Computed values

- Ca3La2 (R-3m), P = 8 GPa: r2SCAN+SOC volume 31.3 A^3/atom
- TiSTe (C2/m): vdW-DF2 volume 27.3 A^3/atom
- BaLaNO (R3m), (10-10)-plane biaxial strain: +1%: TM volume 19.9 A^3/atom
- Si2CGe (P3m1), (0001)-plane biaxial strain: +2.4%: GFN1-xTB (tight binding) volume 17.2 A^3/atom